{"formula": "ilmenite-type potassium metaantimonate", "xc": "PET-OMAD-S (machine-learned potential)", "bulk modulus K [GPa]": 68}